First-principles data

According to r²SCAN, Pca2_1 ZrO₂:Ge with 6.25% Ge on the cation sublattice and 3.12% uncompensated O vacancies on the O sublattice (stress-free, one quasi-random Zr30Ge2O62 cell, single domain, axis 1 the long one and 3 along the polarization as counted from fluorite) (remark: not checked against measurements) has a piezoelectric coefficient d31 of -4.6 pm/V, a piezoelectric coefficient d32 of -3.5 pm/V, a piezoelectric coefficient d15 of -5.5 pm/V and a piezoelectric coefficient d24 of 8.2 pm/V. According to ωB97M-V/SMD//B3LYP-D4 with no outer waters, the complexation reaction [MoO₂(OH)₂(H₂O)] + C₃H₆O₃ ⇌ [MoO₂(C₃H₅O₃)(OH)(H₂O)] + H₂O in aqueous medium (ligand, in any protonation state: L-lactate) (remark: not checked against measurements, and ωB97M-V/SMD's mean absolute error on binding constants is 8.1 log units) has a logarithmic equilibrium constant log K at 25 °C of 1.4 and a ΔG°_rxn(25 °C) of -8.0 kJ mol⁻¹.